Task: estimate the WC result for TiVO4 (P2_12_12_1, no. 19).
Answer: D(E) averaged from about 0.4 eV below to about 0.4 eV above EF 0.300 states/eV per atom, spin polarization around the Fermi energy 94.95 % and maximum spin magnetic moment on a single atom 0.971 Bohr magnetons